Task: estimate the GGA-PBEsol result for a Mg-on-Ag substitution in tetragonal Ag<sub>2</sub>CuSbSe<sub>4</sub> (I-42m) (1 in 8).
Answer: electronic density of states near the Fermi level (within about 0.4 eV) 0.386 states/eV per atom

Q: What does r²SCAN give for an Au-on-Pd substitution in monoclinic MnCo<sub>4</sub>Pd (P2/m) (1 in 6)?
A: The electronic density of states near the Fermi level (within about 0.4 eV) is 0.685 states/eV per atom, the spin polarization P close to the Fermi level is -59.23 %, the total spin moment per cell is 68.37 μ_B and the maximum site-projected spin moment is 3.766 μ_B.

Q: What does HSE06 give for neutral interstitial O in monoclinic Sr<sub>2</sub>Pd<sub>6</sub>BSi (C2/m) (30-atom cell)?
A: The electronic density of states near the Fermi level (within about 0.4 eV) is 0.293 states/eV per atom.

Q: What does TPSS give for tetragonal W<sub>3</sub>S<sub>2</sub> (I4/mmm)?
A: The electronic density of states near the Fermi level (within about 0.4 eV) is 0.731 states/eV per atom.

Q: What does HSE06 give for cubic Ti<sub>4</sub>Ni<sub>5</sub>Ag<sub>3</sub>Al<sub>4</sub> (P-43m)?
A: The electronic density of states near the Fermi level (within about 0.4 eV) is 0.432 states/eV per atom.

Task: estimate the v2-sregTM result for monoclinic WTi<sub>3</sub>Mo<sub>2</sub>C<sub>6</sub> (C2/m).
Answer: electronic density of states near the Fermi level (within about 0.4 eV) 0.331 states/eV per atom

Q: What does r2SCAN+rVV10 give for hexagonal Y<sub>5</sub>Ge<sub>3</sub> (P6<sub>3</sub>/mcm)?
A: The electronic density of states near the Fermi level (within about 0.4 eV) is 0.526 states/eV per atom.

Q: What does GGA-PBEsol give for tetragonal TaRu<sub>2</sub>RhAl<sub>2</sub> (P4mm)?
A: The electronic density of states near the Fermi level (within about 0.4 eV) is 0.582 states/eV per atom.

Task: estimate the GGA-PBEsol result for tetragonal YV<sub>2</sub>Pd<sub>9</sub> (P4/mmm).
Answer: electronic density of states near the Fermi level (within about 0.4 eV) 0.765 states/eV per atom, spin polarization P close to the Fermi level 64.49 % and maximum site-projected spin moment 0.991 μ_B

Q: What does r2SCAN+rVV10 give for a C-on-N substitution (site 5 of 8) in trigonal W<sub>2</sub>Mo<sub>5</sub>CrN<sub>8</sub> (P3m1) (4.17% C)?
A: The electronic density of states near the Fermi level (within about 0.4 eV) is 0.442 states/eV per atom.

Q: What does GGA-PBEsol give for trigonal Hf<sub>2</sub>Nb<sub>4</sub>CN<sub>5</sub> (P3m1)?
A: The electronic density of states near the Fermi level (within about 0.4 eV) is 0.319 states/eV per atom.

Task: estimate the HSE06 result for Na4TcO5 (I4) (remark: doubtful: the cells may be in different spin or electronic states, so their differences needn't come from the stated change).
Answer: electronic density of states near the Fermi level (within about 0.4 eV) 0.280 states/eV per atom

Q: What does r²SCAN give for a vanadium-on-Ni substitution in rhombohedral perovskite LaNiO<sub>3</sub> (1 in 8) (remark: doubtful)?
A: The electronic density of states near the Fermi level (within about 0.4 eV) is 0.108 states/eV per atom.

Q: What does r2SCAN+SOC give for Hf8C3N3 (P-1)?
A: The electronic density of states near the Fermi level (within about 0.4 eV) is 0.423 states/eV per atom.

Q: What does r²SCAN give for Heusler MnFe<sub>2</sub>Al (remark: not the ground state)?
A: The electronic density of states near the Fermi level (within about 0.4 eV) is 0.833 states/eV per atom, the spin polarization P close to the Fermi level is -43.81 % and the maximum site-projected spin moment is 2.626 μ_B.

Task: estimate the r2SCAN+rVV10 result for a neutral Zr vacancy defect in ordered ReO3-type FeZrF<sub>6</sub> (32-atom cell) (remark: doubtful: the run may have ended in a false, metastable or unconverged electronic or spin state).
Answer: electronic density of states near the Fermi level (within about 0.4 eV) 0.241 states/eV per atom

Q: What does HSE06 give for tetragonal Mg<sub>2</sub>TiGa (P4/mmm)?
A: The electronic density of states near the Fermi level (within about 0.4 eV) is 0.430 states/eV per atom.

Q: What does GGA-PBEsol give for tetragonal ScZr<sub>4</sub>TiSi<sub>4</sub> (P4/m)?
A: The electronic density of states near the Fermi level (within about 0.4 eV) is 0.830 states/eV per atom.

Task: estimate the HSE06 result for a Mn-on-Ru substitution in hexagonal RuIr<sub>3</sub> (P6<sub>3</sub>/mmc) (1 in 6).
Answer: electronic density of states near the Fermi level (within about 0.4 eV) 0.786 states/eV per atom, spin polarization P close to the Fermi level -4.79 %, total spin moment per cell 1.549 μ_B and maximum site-projected spin moment 4.132 μ_B

Task: estimate the HSE06 result for a Ni-on-Ge substitution in tetragonal tungsten digermanide (I4/mmm) (5.56% Ni).
Answer: electronic density of states near the Fermi level (within about 0.4 eV) 0.262 states/eV per atom

Q: What does TPSS give for Hf6TiMoC6N2 (Imm2)?
A: The electronic density of states near the Fermi level (within about 0.4 eV) is 0.300 states/eV per atom.

Task: estimate the r2SCAN+rVV10 result for a neutral Mo vacancy defect (site 3 of 3) in monoclinic TiMo<sub>3</sub>S<sub>6</sub>Se<sub>2</sub> (Pm) (24-atom cell) (remark: doubtful: the cell, or its vacuum, may be too small for this result).
Answer: electronic density of states near the Fermi level (within about 0.4 eV) 0.448 states/eV per atom

Task: estimate the r2SCAN+SOC result for a Hg-on-Zn substitution in trigonal Ca<sub>3</sub>Ni<sub>2</sub>Zn<sub>2</sub>Sb<sub>4</sub> (P-3m1) (1 in 6).
Answer: electronic density of states near the Fermi level (within about 0.4 eV) 0.520 states/eV per atom

Q: What does GGA-PBEsol give for a W-on-Ta substitution (next to 2 Ag, 7 Al, 3 Cu and 4 Ta) in monoclinic Ta<sub>2</sub>AgCuAl<sub>2</sub> (Pm) (1 in 12) (remark: doubtful: the average over energy may be far from the value at the Fermi level itself, and can even change the other way)?
A: The electronic density of states near the Fermi level (within about 0.4 eV) is 0.586 states/eV per atom.

Q: What does optPBE-vdW give for a Sn-on-Ta substitution (next to 5 Pd and 9 Ta) in tetragonal Ta<sub>5</sub>Pd<sub>2</sub> (I4/mmm) (1 in 25)?
A: The electronic density of states near the Fermi level (within about 0.4 eV) is 0.876 states/eV per atom.

Task: estimate the r2SCAN+rVV10 result for a S-on-N substitution in tetragonal TiWN (I4<sub>1</sub>md) (1 in 10).
Answer: electronic density of states near the Fermi level (within about 0.4 eV) 0.499 states/eV per atom

Q: What does r2SCAN+SOC give for tetragonal VPd<sub>2</sub>Zn (P4/mmm)?
A: The electronic density of states near the Fermi level (within about 0.4 eV) is 0.648 states/eV per atom.

Task: estimate the MS-PBEl result for a Cd-on-Ti substitution in tetragonal TiPd<sub>2</sub> (I4/mmm) (1 in 9).
Answer: electronic density of states near the Fermi level (within about 0.4 eV) 0.601 states/eV per atom

Task: estimate the r2SCAN-L result for a Ni-on-Si substitution (site 2 of 3) in orthorhombic SrSi<sub>6</sub> (Cmcm) (1 in 36).
Answer: electronic density of states near the Fermi level (within about 0.4 eV) 0.293 states/eV per atom

Task: estimate the GGA-PBEsol result for Au substituting for Co (9-fold site) in ZrCoZn (P31m) (1 in 9).
Answer: electronic density of states near the Fermi level (within about 0.4 eV) 0.822 states/eV per atom, spin polarization P close to the Fermi level -2.57 % and maximum site-projected spin moment 0.348 μ_B

Task: estimate the MVS result for a neutral B interstitial in RhPd7 (Fm-3m) (32-atom cell).
Answer: electronic density of states near the Fermi level (within about 0.4 eV) 1.563 states/eV per atom

Task: estimate the HSE06 result for TiTaWAl (F-43m).
Answer: electronic density of states near the Fermi level (within about 0.4 eV) 0.366 states/eV per atom